{"compound": "pristine RuAl (110) facet", "system": "F atom (bonded to Al and Ru of the surface) of adsorbed atomic F, coverage 1.00 per nm²", "method": "r2SCAN+rVV10", "F–Al bond length to the surface [Å]": 1.76, "F–Ru bond length to the surface [Å]": 2.41, "height along the surface normal, measured from the adsorbate-free slab's topmost heavy atom [Å]": 1.5}
{"compound": "In-Sn-Zn-O in the amorphous phase, cation composition In:Sn:Zn = 1:1:1", "method": "HISS", "remark": "a learned potential made the glass; not checked against measurements; larger cells give narrower gaps", "calculated band gap counting localized tail states as band states [eV]": 3.01}